Task: estimate the r2SCAN+rVV10 result for the reaction H2O(g) → OH* + H* (dissociative adsorption; OH goes to the Ga atom and H to the N atom) at two bonded surface atoms (bare Ga and bare N) on clean GaN(11-20) (1.14 nm² cell).
Answer: d(O–Ga) at the TS (bond formed) 1.95 Å, d(H–N) at the TS (bond formed) 1.33 Å, TS bond length of the O–H bond that is cleaved 1.24 Å and lower bound on the magnitude of the imaginary frequency at the transition state 1304 cm-1